Computed values

compound  symmetry  case  functional  remark  result
Ta4Ag  I4/mmm  -  SevenNet-l3i5 (machine-learned potential)  doubtful: it relaxed to a cell whose proportions differ from the given one's by over 8%  mean atomic volume 18.3 Å³/atom
ordered Si$_{2.5}$Ge$_{0.5}$C$_2$  I$\bar{4}$  +1% biaxial strain in (001), no Poisson relaxation  PET-OMAD-S+D3(BJ) (machine-learned potential)  -  lowest zone-centre optic mode frequency (negative when imaginary) 225.6 cm⁻¹
PdAu$_2$  Cmcm  -  revTPSS  -  mean density of states in a window of roughly ±0.2 eV centred on E$_F$ 0.318 states/eV per atom
ordered ZnS$_{0.8}$Se$_{0.2}$  Cm  -  GLLB-SC  -  computed minimum vertical band gap 3.209 eV
Zr$_2$Ti$_2$NbN$_5$  C2/m  (001) in-plane biaxial strain of -2%  r²SCAN  -  mean atomic volume 10.5 Å³/atom
ZnSnBi$_2$  R3m  -  PET-MAD-S 1.6 (machine-learned potential)  -  mean atomic volume 34.6 Å³/atom
ordered ZrBr$_{1.5}$Cl$_{2.5}$  P1  (001) in-plane biaxial strain of -2%  PET-MAD-S 1.6+D3(BJ) (machine-learned potential)  -  mean atomic volume 28.7 Å³/atom
S  R$\bar{3}$m  -  r²SCAN  doubtful: it includes the strain energy of another functional's geometry  relative energy vs. the P3221 polymorph 625.5 meV/atom
Bi$_3$SbSe$_6$  -  2D slab  HSE06@PBE  -  electron affinity 4.90 eV
Ge$_2$HfN$_4$  Cc  +1.5% biaxial strain in (100), no Poisson relaxation  B3LYP  -  computed bandgap 2.98 eV
TiSi$_2$C$_3$  P3m1  (0001) in-plane biaxial strain of -0.75%  HSE06  -  computed bandgap 1.84 eV
K2TaNbO6  Pmm2  -  r²SCAN  doubtful: it includes the strain energy of another functional's geometry  ΔE$_f$ -2.88 eV/atom
ordered Hf$_{0.5}$Zr$_{0.5}$SnSe$_4$  -  2D slab, uniaxially strained by +1.2% along a shortest lattice vector  LDA  -  total energy per atom referenced to zero strain 0.745 meV/atom; uniaxial membrane stress (negative in compression) 0.663 N/m
Ba2HfRuO6  P4/mmm  +0.8% biaxial strain in the (001) plane  r²SCAN  not the ground state  (001) out-of-plane strain -0.603 %
NiW  P4/mmm  -  GGA-PBE  -  mean atomic volume 13.4 Å³/atom
MnPS$_4$  C2/m  -  r2SCAN+rVV10  -  mean atomic volume 20.6 Å³/atom
Cu$_2$AuIn$_2$  P3m1  (10$\bar{1}$0) in-plane biaxial strain of -1%  GGA-PBEsol  -  cell length c 5.228 Å; mass density 10.59 g/cc; nearest-neighbor distance averaged over all atoms 2.574 Å; minimum distance from In to its nearest neighbors 2.536 Å; maximum first-shell In–neighbour separation r$_{max}$ 2.995 Å; (10$\bar{1}$0) out-of-plane strain 1.229 %
Ti$_4$TaW$_3$C$_4$  Cm  (001) in-plane biaxial strain of +1%  r²SCAN  -  mean density of states in a window of roughly ±0.4 eV centred on E$_F$ 0.608 states/eV per atom; total energy per atom referenced to zero strain 2.510 meV/atom; mean in-plane stress σ$_∥$ (positive = tensile) 3.180 GPa
SnSi2O6  C2  -  PET-OMAD-S (machine-learned potential)  -  mean atomic volume 14.2 Å³/atom
Sn$_2$GeTe$_3$  P$\bar{3}$m1  under uniaxial strain of +1.6% in the [1$\bar{1}$00] direction  GGA-PBE  -  mean atomic volume 30.9 Å³/atom
ZnIn$_2$Se$_4$  Fd$\bar{3}$m  -  GGA-PBE  -  relative energy vs. the I$\bar{4}$ polymorph 64.25 meV/atom
ordered SnS$_{0.5}$Se$_{0.5}$  -  2D slab, using the Pb$_2$SSe cell parameters  revTPSS  doubtful: the k-points may have missed a band edge, or a crossing of bands  electron affinity 3.39 eV
MoSi2-type Hf$_2$Cu  I4/mmm  under uniaxial strain of +2.4% in the [001] direction  r²SCAN  without LO-TO splitting  highest optical phonon frequency at Γ 158 cm⁻¹
ordered Mo$_{0.25}$W$_{0.75}$S$_{0.5}$Se$_{1.5}$  -  2D slab, biaxially strained in plane by +2%  GGA-PBEsol  -  electron effective mass m* 0.35 m_0
Mo2SSe3  P3m1  +1.2% uniaxial strain along [0001]  LDA  -  mean atomic volume 19.2 Å³/atom
GeSc2Se2Te2  Imm2  -3% biaxial strain in the (001) plane, other dimensions held  LDA  -  nearest-neighbor distance averaged over all atoms 2.650 Å; minimum distance from Te to its nearest neighbors 2.694 Å
Sc$_3$BTl  Pm$\bar{3}$m  -  PET-OMAD-S (machine-learned potential)  -  modulus of rigidity (Hill average) 49.04 GPa; VRH Young's modulus 120.6 GPa; elastic tensor component C$_{11}$ 160.3 GPa; elastic tensor component C$_{12}$ 31.17 GPa; elastic tensor component C$_{44}$ 40.74 GPa; ν$_{VRH}$ 0.229
FePt2Ni  P4/mmm  +3% biaxial strain in the (110) plane, other dimensions held  r²SCAN  -  magnetization M 1.29 μ_B/atom
GeGaSb$_3$Te$_7$  P3m1  -  r²SCAN  doubtful: it includes the strain energy of another functional's geometry  ΔE$_f$ -0.12 eV/atom
SnSi9  R3m  -  GFN1-xTB (tight binding)  -  modulus of rigidity (Hill average) 38.17 GPa; VRH Young's modulus 98.58 GPa; elastic tensor component C$_{11}$ 132.6 GPa; elastic tensor component C$_{12}$ 52.91 GPa; elastic tensor component C$_{13}$ 45.84 GPa; elastic tensor component C$_{33}$ 154.7 GPa
ordered SnSe$_{0.75}$S$_{0.25}$  Pm$\bar{3}$m  +3.6% biaxial strain in (111), no Poisson relaxation  GGA-PBE  -  mean in-plane stress σ$_∥$ (positive = tensile) 3.413 GPa
Ba3AlPO7  P63mc  -  SevenNet-0 (machine-learned potential)  without LO-TO splitting  highest optical phonon frequency at Γ 1055 cm⁻¹